We ran ωB97M-V/C-PCM//B3LYP-D4 on the aqueous cleavage of the Si-C bond of Si(OH)2-CH2 in the ring Si(OH)2CH2(SiH2CH2) (a cluster model of SiC or SiCO) by OH⁻ (1 M etchant, 3 more waters treated explicitly, associative channel) (remark: this method missed its lab check) and found that its G(reactant complex) − G(separated reactants) at 25 °C is -3.8 kJ/mol, its G(TS1) − G(separated reactants) for Si–O formation at 25 °C is 38.7 kJ/mol, its ΔG(INT) vs. separated reactants (adduct, 25 °C) is 21.2 kJ/mol, its ΔG of TS2 vs. separated reactants (Si–C cleavage + H transfer, 25 °C) is 32.5 kJ/mol and its G_rel of the product complex (25 °C, reference: infinitely separated reactants) is -164.4 kJ/mol.